Computed values

Crystal	Space group	System	Method	Density of electronic states g(E) within roughly 0.2 eV on either side of the Fermi level [states/eV per atom]
orthorhombic Ir1 Ni1 Si2 Ti2	Pmn2₁, #31	(100) slab, 7.4 Å thick	DFT-PBEsol	0.838